{"formula": "90.1SiO2-5.5Na2O-4.4B2O3 glass (mol%)", "xc": "r2SCAN with HSE06's shift", "remark": "a learned potential made the glass", "calculated optical gap E_opt from Tauc extrapolation [eV]": 7.32, "optical constant n at 633 nm": 1.478}
{"formula": "Ge31Se69 glass", "xc": "r²SCAN", "remark": "a learned potential made the glass", "ε(0)": 8.20}
{"formula": "Ge18Si6Se76 glass", "xc": "r2SCAN+D3", "remark": "a learned potential made the glass", "formation energy [eV atom⁻¹]": -0.157}
{"formula": "88TiO2·12SiO2 glass", "xc": "r2SCAN with HSE06's shift", "remark": "a learned potential made the glass", "calculated optical gap E_opt from Tauc extrapolation [eV]": 3.99, "optical constant n at 633 nm": 2.327}
{"formula": "56.4SiO2-21.3TiO2-16BaO-6.4La2O3 glass (mol%)", "xc": "r2SCAN with HSE06's shift", "remark": "a learned potential made the glass", "calculated optical gap E_opt from Tauc extrapolation [eV]": 4.71, "optical constant n at 633 nm": 1.758}
{"formula": "Si0.72Y0.28O1.029N0.554 glass", "xc": "r²SCAN", "remark": "a learned potential made the glass", "ε(0)": 9.90}
{"formula": "Ge16P15Se35Te34 glass", "xc": "r2SCAN with HSE06's shift", "remark": "a learned potential made the glass; this method failed a lab check: Tauc gap, between like materials", "calculated optical gap E_opt from Tauc extrapolation [eV]": 0.931}
{"formula": "46.2HfO2-38.5TiO2-9.9La2O3-5.5SiO2 glass (mol%)", "xc": "r2SCAN+rVV10", "remark": "a learned potential made the glass", "gravimetric density [g/cm³]": 6.677, "Young's modulus of elasticity [GPa]": 111, "⟨CN_cation⟩": 6.16, "mean bond distance [Å]": 2.132, "formation energy [eV atom⁻¹]": -3.57}
{"formula": "Ge32Te50Se13S5 glass", "xc": "r2SCAN+rVV10", "remark": "a learned potential made the glass", "gravimetric density [g/cm³]": 5.018, "Young's modulus of elasticity [GPa]": 19.9, "CN_avg": 2.65, "mean bond distance [Å]": 2.576, "formation energy [eV atom⁻¹]": -0.0171}
{"formula": "66.7Ta2O5-33.3BaO glass (mol%)", "xc": "r2SCAN+rVV10", "remark": "a learned potential made the glass", "gravimetric density [g/cm³]": 7.183, "Young's modulus of elasticity [GPa]": 76.5, "⟨CN_cation⟩": 6.23, "mean bond distance [Å]": 2.194, "formation energy [eV atom⁻¹]": -3.14}
{"formula": "SiO1.263N0.491 glass", "xc": "r²SCAN", "remark": "a learned potential made the glass", "ε(0)": 5.13}
{"formula": "amorphous H35C27B20N18 at 2.820 g/cm³", "xc": "r²SCAN", "remark": "a learned potential made the glass", "ε(0)": 7.75}